Calculated properties

With PBEsol ΔSCF on r2SCAN+rVV10 geometries, we obtain for an N atom (bonded to 2 C and Hf, and to Ru of the surface; one of 3 alike) of intact adsorbed Hf(NEt2)4 on bare Ru(0001) (coverage 0.63 per nm²) (remark: not checked against measurements) a core-level N 1s binding-energy shift (relative to N bonded to 2 C and Hf in gaseous Hf(NEt2)4, after adding the adsorbate-free surface's work function) of 1.11 eV. Calculations on an N atom (in C8H19N2Ta; bonded to 2 C and Ta) of the adsorbed product of the step O-H* + O-Ta(NtBu)(NEt2)2* → (O)2Ta(NtBu)(NEt2)* + HNEt2 (earlier: Ta(NtBu)(NEt2)3 binds at O-H and loses NEt2 as HNEt2) on amorphous InGaZnO4 surface at a coverage of 6.9 OH per nm² (surface coverage 0.86 nm⁻²) with PBEsol ΔSCF on r2SCAN+rVV10 geometries (remark: not checked against measurements; one small patch, and a learned potential made the glass; the surface is metastable, as it has a lower form; the product may have lower forms) yield a core-level N 1s binding-energy shift (relative to N bonded to 2 C and Ta in gaseous Ta(NtBu)(NEt2)3) of -0.76 eV. With PBEsol ΔSCF on r2SCAN+rVV10 geometries, we obtain for an N atom (bonded to 2 C, and to Al of the surface; one of 2 alike) of intact adsorbed Sn(NMe2)4 on clean Al(111) (surface coverage 0.91 nm⁻²) (remark: not checked against measurements; partly dissociated, with a bond stretched by over 18%; at best metastable, as a reacted form is lower) a core-level N 1s binding-energy shift (relative to N bonded to 2 C and Sn in gaseous Sn(NMe2)4, after adding the adsorbate-free surface's work function) of -1.29 eV. Calculations on an N atom (in C2H6N; bonded to 2 C, and to 2 Cu of the surface; one of 2 alike) of the adsorbed product of the step Ti(NMe2)3* → Ti(NMe2)2* + NMe2* (earlier: Ti(NMe2)4 dissociates at its bond to NMe2) on clean Cu(111) (surface coverage 1.14 nm⁻²) with RPBE ΔSCF on r2SCAN+rVV10 geometries (remark: not checked against measurements; the product may have lower forms) yield a core-level N 1s binding-energy shift (relative to N bonded to 2 C and Ti in gaseous Ti(NMe2)4, after adding the adsorbate-free surface's work function) of -0.35 eV. With RPBE ΔSCF on r2SCAN+rVV10 geometries, we obtain for an N atom (bonded to 2 C and Si, and to Si of the surface) of intact adsorbed SiH2(NEt2)2 on bare NiSi(010), in the setting Pnma, whose b is the shortest axis (coverage 0.44 per nm²) (remark: not checked against measurements; the thin slab distorts; the surface is metastable, as it has a lower form) a core-level N 1s binding-energy shift (relative to N bonded to 2 C and Si in gaseous SiH2(NEt2)2, after adding the adsorbate-free surface's work function) of 0.69 eV. Calculations on an N atom (bonded to 1 Al at 1.90 Å and 3 Ga at 1.95 to 2.00 Å; 3.1 Å from the defect's centre; 1.6 Å into the Al0.25Ga0.75N from the interface at the N face (000-1) of GaN) at an N vacancy (charge 0; spin moment 1 μB; 1.6 Å into the Al0.25Ga0.75N from the interface at the N face (000-1) of GaN) in a stack of pseudomorphic Al0.25Ga0.75N/GaN(0001) with r2SCAN ΔSCF on HSE06 geometries (remark: atoms' shifts narrowly missed their lab check; one small model of the interface; the alloy is an ordered stand-in; the mean of any spin-split line) yield a core-level N 1s binding-energy shift (relative to the same atom without the defect) of -0.01 eV. With PBEsol ΔSCF on r2SCAN geometries, we obtain for Be substituting for B complexed with a vacancy on the N sublattice in h-boron nitride [P6_3/mmc] (at the measured lattice, charge -2, atom: N with 2 B at 1.40 to 1.41 Å and 1 Be at 1.60 Å, 1.6 Å from the defect) (remark: such values missed their lab check) a core-level N 1s binding-energy shift (relative to the perfect crystal) of -3.16 eV. With r2SCAN ΔSCF on r2SCAN+rVV10 geometries, we obtain for an N atom (in C10H31N5Ta; bonded to 2 C and Ta; one of 4 alike) of reacted Ta(NMe2)5 (turned into C10H31N5Ta (with H from the slab, on O)) on α-cristobalite SiO2(101) with 4.9 single silanols per nm² (coverage 0.61 per nm²) (remark: not checked against measurements; other products may be lower) a core-level N 1s binding-energy shift (relative to N bonded to 2 C and Ta in gaseous Ta(NMe2)5, a mean over 5 such atoms) of 0.32 eV, an initial-state part of the N 1s shift (relative to N bonded to 2 C and Ta in gaseous Ta(NMe2)5, a mean over 5 such atoms) of 0.94 eV and a final-state (screening) part of the N 1s shift (relative to N bonded to 2 C and Ta in gaseous Ta(NMe2)5, a mean over 5 such atoms) of -0.62 eV. With LAK ΔSCF on r2SCAN geometries, we obtain for an N atom (bonded to 4 Ti at 1.97 to 2.23 Å and 1 La at 2.36 Å; bonded to the added La; in the electrode's outer plane) at La on Ti's site (1.0 Å outside the electrode's outer plane) in a stack of monoclinic HfO2(010) between TiN(001) electrodes (remark: atoms' shifts narrowly missed their lab check; one small model of the interface; the stack has a lower, rebuilt form; includes a wider rearrangement of the stack) a core-level N 1s binding-energy shift (relative to the same atom without the defect) of -0.43 eV. With HSE06 ΔSCF, we obtain for an N atom (bonded to 2 Si at 1.70 to 1.73 Å and 1 Ga at 1.86 Å; 2.9 Å from the defect's centre; 1.1 Å into the amorphous Si3N4 from the interface at the metal face (0001) of Al0.25Ga0.75N) at an N dangling bond (backed by two Si and one Al) with Se in place of the N (charge 0; 1.4 Å into the amorphous Si3N4 from the interface at the metal face (0001) of Al0.25Ga0.75N) in a stack of Si3N4/Al0.25Ga0.75N system (polar Al0.25Ga0.75N orientations) (remark: atoms' shifts narrowly missed their lab check; one small model of the interface) a core-level N 1s binding-energy shift (relative to the same atom without the defect) of -0.15 eV. With r2SCAN ΔSCF on r2SCAN+rVV10 geometries, we obtain for an N atom (in a molecule with no bond to the surface; bonded to 2 C and Si; accepting an H bond from N; one of 2 alike) of intact adsorbed SiH2(NEt2)2 on β-Si3N4(0001) (6.0 NH2/nm², 6.0 NH/nm²) (surface coverage 0.67 nm⁻²) (remark: not checked against measurements) a core-level N 1s binding-energy shift (relative to N bonded to 2 C and Si in gaseous SiH2(NEt2)2) of -0.82 eV, an initial-state part of the N 1s shift (relative to N bonded to 2 C and Si in gaseous SiH2(NEt2)2) of 0.00 eV and a final-state (screening) part of the N 1s shift (relative to N bonded to 2 C and Si in gaseous SiH2(NEt2)2) of -0.82 eV. With PBEsol ΔSCF on r2SCAN geometries, we obtain for Sc substituting for Al complexed with Si substituting for Al in aluminium nitride (charge -1, atom: N with 1 Si at 1.78 Å, 2 Al at 1.84 to 1.85 Å and 1 Sc at 2.14 Å, 1.8 Å from the defect) (remark: such values missed their lab check) a core-level N 1s binding-energy shift (relative to the perfect crystal) of -0.85 eV. With r2SCAN ΔSCF on r2SCAN+rVV10 geometries, we obtain for an N atom (in C6H18N3Ta; bonded to 2 C and Ta; N-C 1.44 to 1.45 Å, N-Ta 2.04 Å) of the adsorbed product of the step O-H* + O-Ta(NMe2)4* → (O)2Ta(NMe2)3* + HNMe2 (earlier: Ta(NMe2)5 binds at O-H and loses NMe2 as HNMe2) on hydroxylated hexagonal La2O3(0001), with 10.0 OH per nm² (coverage 0.83 per nm²) (remark: not checked against measurements; one of several forms of this termination; the surface is metastable, as it has a lower form; the product may have lower forms; a little less sure, as it converged slowly) a core-level N 1s binding-energy shift (relative to N bonded to 2 C and Ta in gaseous Ta(NMe2)5, a mean over 5 such atoms) of -1.67 eV and a final-state (screening) part of the N 1s shift (relative to N bonded to 2 C and Ta in gaseous Ta(NMe2)5, a mean over 5 such atoms) of -0.78 eV. Calculations on an N atom (in C12H33HfN4; bonded to 2 C and Hf; one of 3 alike) of reacted Hf(NEtMe)4 (turned into C12H33HfN4 (with H from the slab, on O)) on amorphous Al2O3 with 7.2 OH per nm² (coverage 0.45 per nm²) with PBEsol ΔSCF on r2SCAN+rVV10 geometries (remark: not checked against measurements; one small patch, and a learned potential made the glass; the surface is metastable, as it has a lower form; other products may be lower) yield a core-level N 1s binding-energy shift (relative to N bonded to 2 C and Hf in gaseous Hf(NEtMe)4) of 0.07 eV. Calculations on B substituting for Ga complexed with Li substituting for Ga in gallium mononitride (charge -2, atom: N with 1 B at 1.55 Å, 2 Ga at 1.93 Å and 1 Li at 2.14 Å, 1.5 Å from the defect) with PBEsol ΔSCF on r2SCAN geometries (remark: such values missed their lab check) yield a core-level N 1s binding-energy shift (relative to the perfect crystal) of -1.46 eV. With r2SCAN ΔSCF on r2SCAN+rVV10 geometries, we obtain for an N atom (bonded to 2 C and Hf, and to Ir of the surface; one of 2 alike) of intact adsorbed Hf(NEtMe)4 on clean Ir(111) (surface coverage 0.63 nm⁻²) (remark: not checked against measurements) a core-level N 1s binding-energy shift (relative to N bonded to 2 C and Hf in gaseous Hf(NEtMe)4, after adding the adsorbate-free surface's work function) of 0.69 eV, an initial-state part of the N 1s shift (relative to N bonded to 2 C and Hf in gaseous Hf(NEtMe)4, after adding the adsorbate-free surface's work function) of 3.12 eV and a final-state (screening) part of the N 1s shift (relative to N bonded to 2 C and Hf in gaseous Hf(NEtMe)4, after adding the adsorbate-free surface's work function) of -2.43 eV. Calculations on an N atom (bonded to 2 C and Si, and to Ta of the surface; one of 2 alike) of intact adsorbed SiH(NMe2)3 on distorted, bare (100) slab of cubic TaN (surface coverage 0.65 nm⁻²) with r2SCAN ΔSCF on r2SCAN+rVV10 geometries (remark: not checked against measurements; the thin slab distorts; the surface is metastable, as it has a lower form; the slab is probably too thin, so it may be 0.4 eV off; the hole is probably overscreened in this small cell) yield a core-level N 1s binding-energy shift (relative to N bonded to 2 C and Si in gaseous SiH(NMe2)3, after adding the adsorbate-free surface's work function) of -0.93 eV and a final-state (screening) part of the N 1s shift (relative to N bonded to 2 C and Si in gaseous SiH(NMe2)3, after adding the adsorbate-free surface's work function) of -2.36 eV. With PBEsol ΔSCF on r2SCAN+rVV10 geometries, we obtain for an N atom (bonded to 2 C and Zr; accepting an H bond from N; one of 4 alike) of intact adsorbed Zr(NMe2)4 on NH2/H-terminated Si(100)-(2×1) (one of each per dimer, all NH2 on the same side of the dimer row) (surface coverage 0.85 nm⁻²) (remark: not checked against measurements) a core-level N 1s binding-energy shift (relative to N bonded to 2 C and Zr in gaseous Zr(NMe2)4) of -1.30 eV. With HSE06 ΔSCF, we obtain for an N atom (bonded to 2 Al at 1.92 to 1.99 Å and 2 Ga at 1.94 to 1.96 Å; 3.2 Å from the defect's centre; 0.8 Å into the Al0.25Ga0.75N from the interface at the N face (000-1) of Al0.25Ga0.75N) at an N dangling bond (backed by three Ga) with O in place of the N (charge 0; 1.2 Å into the Al0.25Ga0.75N from the interface at the N face (000-1) of Al0.25Ga0.75N) in a stack of Al2O3/Al0.25Ga0.75N(0001) interface (remark: atoms' shifts narrowly missed their lab check; one small model of the interface; the glass has partly ordered) a core-level N 1s binding-energy shift (relative to the same atom without the defect) of 0.09 eV. Calculations on an N atom (bonded to 3 Si at 1.67 to 1.75 Å; bonded to the added Si; 6.4 Å into the amorphous Si3N4 from the other interface) at interstitial Si (charge +2; 6.8 Å into the amorphous Si3N4 from the interface) in a stack of SiO2 on Si3N4 with r2SCAN ΔSCF on HSE06 geometries (remark: atoms' shifts narrowly missed their lab check; one small model of the interface; includes a wider rearrangement of the stack; a bond of the stack has broken; not converged with the cell's size) yield a core-level N 1s binding-energy shift (relative to the same atom without the defect) of 0.54 eV. With HSE06 ΔSCF on r2SCAN+rVV10 geometries, we obtain for an N atom (in C9H17HfN2; bonded to 2 C and Hf, and to Hf of the surface; one of 2 alike) of the adsorbed product of the step O-H* + HfCp(NMe2)3 → O-Hf(C5H5)(NMe2)2* + HNMe2 on hydroxylated (-111) surface of monoclinic HfO2 with 2.3 terminal and 2.3 bridging OH groups per nm² (surface coverage 0.76 nm⁻²) (remark: not checked against measurements; the product may have lower forms) a core-level N 1s binding-energy shift (relative to N bonded to 2 C and Hf in gaseous HfCp(NMe2)3, a mean over 3 such atoms) of 0.29 eV. With r2SCAN ΔSCF, we obtain for an N atom (bonded to 6 Ti at 2.13 to 2.14 Å; 3.0 Å from the defect's centre; 3.5 Å into the electrode from the electrode's outer plane that the polarization points away from) at an N vacancy (1.1 Å into the electrode from the electrode's outer plane that the polarization points towards) in a stack of TiN(111)–orthorhombic Hf0.5Zr0.5O2–TiN(111) sandwich structure with its oxygen content raised by 5.6 atoms/nm² (remark: atoms' shifts narrowly missed their lab check; one small model of the interface; the oxide has a head-to-head domain wall) a core-level N 1s binding-energy shift (relative to the same atom without the defect) of 0.09 eV. Calculations on an N atom (bonded to 3 Si at 1.70 to 1.77 Å; 2.5 Å from the defect's centre; 0.4 Å into the amorphous Si4O5N2 from the interface) at an O vacancy with added NH (charge 0; 0.2 Å into the amorphous Si4O5N2 from the interface) in a stack of Si4O5N2 on Si(001) with HSE06 ΔSCF (remark: atoms' shifts narrowly missed their lab check; one small model of the interface) yield a core-level N 1s binding-energy shift (relative to the mean line inside the amorphous Si4O5N2 without the defect) of -0.65 eV. With all-electron r2SCAN ΔSCF on r2SCAN+rVV10 geometries, we obtain for an N atom (bonded to H, C and N) of gaseous 1,2,4-triazole (gas phase, single molecule) a core-level N 1s binding-energy shift (relative to N bonded to 3 H in gaseous NH3) of 2.12 eV.